Calculated properties

Pd₁₂HfY₃ (space group No. 123) / r2SCAN meta-GGA / unscreened plasma energy of free electrons: 3.96 eV / lowest plasmon: 9.53 eV / sunlight absorbed by an opaque piece: 50 % / daylight through a 10 nm film: 15 % / width of hyperbolic range: 0.00 eV / mean interband ε2 from 800 to 2500 nm: 7.2